rev-vdW-DF2 gives Cs3RbLi2In2Br12 (space group R3m) an orientationally averaged effective hole mass (harmonic average) of 1.236 m_0.

LDA gives a two-dimensional crystal of PbSe an orientationally averaged effective hole mass (harmonic average) of 0.098 m_0.